First-principles data

GeSiN2O in Cm, (001) biaxial strain, ε = +1%
functional: DFT-r2SCAN
longest distance from N to its first shell of neighbours: 1.845 Å
strain normal to the (001) plane: -0.616 %

YScAl2N4 in C2/m, +2.4% biaxial strain in the (010) plane
functional: DFT-r2SCAN
longest distance from N to its first shell of neighbours: 2.617 Å
strain normal to the (010) plane: -1.049 %